Calculated properties

Ca,Nb-codoped polar orthorhombic ZrO₂ (Pca2₁) with 6.25% Ca and 12.5% Nb on the cation sites, stress-free, one Zr₂₆Nb₄Ca₂O₆₄ SQS, homogeneous ferroelectric reversal along the tetragonal-mediated path | r²SCAN+rVV10 | volume per cation site (TS) 34.05 Å³ | theoretical bandgap (at the transition state) 3.55 eV
CCCHCHO* → CCCHCO* + H* on Rh(100) | harmonic transition-state theory on rev-vdW-DF2 (remark: this method missed its lab check on barriers) | log10(k_f/s⁻¹) at 200 °C 7.8 | log10(k_f/s⁻¹) at 300 °C 8.8 | log10(k_f/s⁻¹) at 400 °C 9.5 | base-10 logarithm of the per-site reverse rate constant in s⁻¹ at 300 °C and unit coverages 6.6
NiSi (space group Pnma), C-N pair (C off-centre on a vacant Ni site and N off-centre on a vacant Ni site), MnP type structure, 96-site supercell, 2.80 Å apart, on lattice sites 2.65 Å apart, sharing no host neighbours, C beside 4 Si, N beside 3 Si and 1 Ni | PBEsol on rescaled r²SCAN geometries (remark: not checked against measurements; may include binding to the vacancies beside the guests; the interaction reaches far, so further shells and periodic images may matter) | E_b (positive if bound) 1.165 eV
Al2 Au1 (space group Fm-3m), Ni diffusion by exchange with a vacancy, on the Al sublattice, in a pair with one Al vacancy | RPBE on r²SCAN geometries (remark: the same calculation in r2SCAN missed its lab check; an upper bound) | diffusion activation energy at constant vacancy concentration 0.55 eV
o-HfO₂ (space group Pca2₁), defect pair of N replacing O and C replacing O (N_O–C_O), lowest-energy configuration for each charge state | r2SCAN (remark: its two charges lie on unlike sites or axes; not checked against measurements) | transition level (3+/1+) above E_v 2.05 eV | pressure coefficient of the (+3/+1) transition level relative to the valence band maximum -7 meV/GPa | pressure dependence of the (+3/+1) level depth below E_C, d(E_C − E_T)/dP 18 meV/GPa
Al1 Os1 (space group Pm-3m), Sc replacing Os (Sc_Os), Δμ_i ≤ 0 and vacancy E_f ≥ 0 as the only bounds on the rich limits, no limits from other compounds | RPBE on r²SCAN geometries (remark: not checked against measurements) | dissolution energy of Sc from bulk Sc (Os-rich) 0.13 eV | dissolution energy of Sc from bulk Sc (Al-rich) -0.59 eV
gas-phase dissociative electron attachment e⁻ + Nb(tBu)F4 → Nb(tBu)F3 + F⁻ | r²SCAN-D4//ωB97X-D3(BJ) (remark: not checked against measurements) | thermochemical threshold at 0 K 2.25 eV
cleavage of the Si–Ge bond by aqueous HF₂⁻ in the SiH₂(GeH₃)-GeH₃ cluster model of SiGe, etchant at 1 mol/L, no additional explicit waters, associative path | B3LYP-D4/C-PCM (remark: this method missed its lab check; with so few waters the barrier may be far off; ωB97M-V's barriers for Ge and SiGe are far above those from measured etch rates) | ΔG at 25 °C from the lower to the upper of the two points defining the ωB97M-V barrier 91.1 kJ mol⁻¹
rhombohedral LaAlO₃ (space group R-3c), Sn replacing Al (Sn_Al), q = -1 | r2SCAN | average partial charge from Bader analysis of 2 oxygen atoms 4.5 Å away from the defect center -1.53 e
amorphous phase of In-Ga-Zn-O with 3:2:1 cation stoichiometry, O atom (bonded to 2 In and 1 Ga; 3.30 Å from the defect) at interstitial H (charge -1; as H on metal; nearest metals Ga at 1.6 Å, Ga at 2.9 Å, In at 3.0 Å, Zn at 3.5 Å and Ga at 3.5 Å) | HSE06 on r²SCAN geometries (remark: such values missed their lab check; a learned potential made the glass; usually not the lowest form at this charge) | ¹⁷O quadrupole coupling constant (C_Q) 6.24 MHz
w-AlN, Re replacing Al (Re_Al), spin-polarized, total moment 5 μB at charge state -1 and 4 μB at charge state -2, not the lowest-energy structure but a metastable one at charge state -2 | DD-r²SCAN (remark: such values missed their lab check) | relaxation energy in charge state -1, from the equilibrium geometry of charge state -2 0.86 eV | Huang–Rhys S of the final charge state -1 after a vertical transition at the geometry of charge state -2 39 | effective harmonic phonon energy of the q = -1 potential energy curve in the -1/-2 configuration coordinate diagram 18 meV | relaxation energy in charge state -2, from the equilibrium geometry of charge state -1 0.81 eV | Huang–Rhys S of the final charge state -2 after a vertical transition at the geometry of charge state -1 29 | effective harmonic phonon energy of the q = -2 potential energy curve in the -1/-2 configuration coordinate diagram 22 meV
alpha-Al₂O₃ (space group R-3c), defect pair of Y replacing Al and C replacing O (Y_Al–C_O), charge +3, C1 symmetry, local vibrational mode: the 2nd highest of 2, mainly a stretch of O-C | r2SCAN | kinetic energy distribution (KED) fraction for the C atom in the defect 0.55 | fraction of the mode's kinetic energy on one O atom 1.44 Å from the defect C atom 0.22 | fraction of the mode's kinetic energy on one O atom 1.41 Å from the defect C atom 0.03 | polar angle θ of the displacement relative to c (defect C) 57 °
HCOOH* → HCOO* + H* on Ru(0001) precovered with 4.9 C₂H₅/nm², A = 1.02 nm² | harmonic transition-state theory on rev-vdW-DF2 (remark: this method missed its lab check on clean surfaces' barriers; the layer has a lower arrangement that the search missed; the search may have missed a lower arrangement of the layer; any barrier to entering the layer is left out) | log10 of the reactive sticking coefficient at 300 °C, neglecting site blocking by the layer -0.1
gaseous HN3, name: hydrazoic acid | binary-encounter-Bethe (BEB) theory on G0W0 levels//ωB97X-D3(BJ) (remark: not checked against measurements) | total electron impact ionisation cross-section at 12 eV 0.104 Å² | total electron impact ionisation cross-section at 15 eV 0.531 Å² | total electron impact ionisation cross-section at 20 eV 1.40 Å² | total electron impact ionisation cross-section at 30 eV 3.03 Å² | total electron impact ionisation cross-section at 50 eV 4.62 Å² | total electron impact ionisation cross-section at 70 eV 5.13 Å²
beta-Ga₂O₃, defect pair of Ti replacing Ga and Li replacing Ga (Ti_Ga–Li_Ga), charge +2, spin 3/2, on the Ga site with 4 O at a mean 1.84 Å and the Ga site with 6 O at a mean 2.00 Å, about Cs symmetry, nucleus: Ga with 4 O at 1.82 to 1.89 Å, 3.54 Å from the atom with the most spin, mean of 2 alike | HSE06 (remark: the ground state is unsure) | nuclear quadrupole coupling constant (NQCC) of gallium-69 24.2 MHz | electric field gradient asymmetry parameter 0.77 | Voronoi spin population of the atom -0.006 electrons | s-orbital spin population in the atom's PAW sphere -0.005 electrons | PAW-sphere p spin population of the atom -0.010 electrons | d-orbital spin population in the atom's PAW sphere 0.005 electrons
single Mg adatom on bare C54-TiSi2(001), non-reacted adsorption configuration | PBEsol (remark: the same calculation in r2SCAN+rVV10 missed its lab check; rests on an intact structure that is metastable against reacting with the surface; the thin slab distorts; the surface is metastable, as it has a lower form) | adatom binding energy E_b, free-atom reference (positive = bound) 1.18 eV
gaseous InMe(SiH3), name: methyl(silyl)indium | binary-encounter-Bethe (BEB) theory on G0W0 levels//ωB97X-D3(BJ) (remark: not checked against measurements) | total electron impact ionisation cross-section at 50 eV 13.0 Å² | total electron impact ionisation cross-section at 70 eV 13.1 Å² | total electron impact ionisation cross-section at 100 eV 12.4 Å² | total electron impact ionisation cross-section at 200 eV 9.57 Å² | total electron impact ionisation cross-section at 500 eV 5.59 Å² | total electron impact ionisation cross-section at 1000 eV 3.40 Å²
zincblende GaAs (space group F-43m), defect pair of a Ga vacancy and Si replacing Ga (V_Ga–Si_Ga), charge 0, spin 1, about C1 symmetry, nucleus: As with 3 Ga at 2.44 to 2.46 Å, 3.91 Å from the atom with the most spin | r²SCAN on HSE06 geometries (remark: the ground state is unsure) | quadrupole coupling constant e²qQ/h of ⁷⁵As 61.2 MHz | Voronoi spin population of the atom 0.437 electrons
H/Si(100)-(2×1) at 1 ML coverage (one H on each dimerized Si), band of the skeletal bend at C bonded to two C and Si (mixed with the skeletal bend at CH bonded to two C; one mode per cell) at the reacting site after the step Si-H* + SiPh(OMe)3 → Si-SiPh(OMe)2* + MeOH, simulation cell of 1.2 nm² | r²SCAN+rVV10 (remark: not checked against measurements; the product may have lower forms) | out-of-plane IR intensity per cell 0.0 km/mol
bulk Ni crystal (space group Fm-3m), etch reaction Ni(s) + Hhfac(g) → Ni(hfac)(g) + 0.5 H2(g) | rev-vdW-DF2//r²SCAN+rVV10 (remark: only r2SCAN+rVV10 has a lab check's verdict) | energy change of the overall reaction per etched atom 2.32 eV
non-crystalline Al₂O₃ layer over a non-crystalline InGaZnO₄ underlayer, added S atom (bonded to 1 O at 1.64 Å and 2 Al at 2.35 to 2.45 Å; 5.6 Å into the amorphous Al2O3 from the interface) at an O vacancy with added S (charge +2; 5.6 Å into the amorphous Al2O3 from the interface) in a stack | HSE06 (remark: one small model of the interface; includes a wider rearrangement of the stack) | ground-state IAO charge of S 0.23 e
t-phase HfO₂ (space group P42/nmc) with 6.25 cation% Y and 3.12 cation% Mo, σ = 0, single SQS configuration, Hf₂₉Y₂MoO₆₄ | HSE06 on r²SCAN+rVV10 geometries (remark: not checked against measurements) | theoretical bandgap (counting any defect levels) 3.66 eV
As1 B1 (space group F-43m), under (110)[001] shear, all other stress components relaxed | RPBE (remark: not checked against measurements) | engineering shear strain γ at the ideal shear strength 23.2 %
BN (space group F-43m), B on N's site, charge +4 | r2SCAN (remark: such values missed their lab check, which had only other elements) | B 1s E_B(defective) − E_B(pristine) in the initial-state picture for an atom 0.7 Å from the defect centre 4.77 eV | initial-state chemical shift of the B 1s binding energy with respect to the defect-free host, averaged over 3 atoms located 1.7 Å from the center of the defect 3.26 eV | B 1s binding energy shift from the defect-free crystal in the initial-state approximation, for one atom 2.5 Å from the defect centre (lower value of 2 site types at this distance) 2.87 eV | boron 1s initial-state chemical shift in binding energy, referenced to the perfect lattice and averaged over the 3 atoms in the higher-valued of 2 distinct sets lying 2.5 Å from the centre of the defect 3.17 eV